First-principles data

V_C near the interface of SiO₂ on the polar faces of 4H-SiC, model 3 (3.2 Å into 4H-SiC from interface 2 (C face, (0001̄), 4H-SiC/SiO₂), site bonded to 4 Si) was studied in r²SCAN (remark: one site in one model; a metastable level in HSE06; the carrier is trapped on other atoms nearby; involves a charge that breaks a bond of the interface's own; the same calculation in HSE06 missed its lab check), where its ε(-1/-2) − E_VBM, 4H-SiC equals 2.14 eV.